Calculated properties

When tetragonal In₂RaPo₄ (I422) (temperature: 300) is calculated with DFT (r2SCAN), the lattice thermal conductivity along c at 300 K by the Boltzmann equation in r2SCAN is 1.20 W/(m K).